AuPtTi2 [P4/mmm] by optB86b-vdW → density of electronic states g(E) within roughly 0.2 eV on either side of the Fermi level 1.124 states/eV per atom, ⟨v_F⟩ 3.766 10⁵ m/s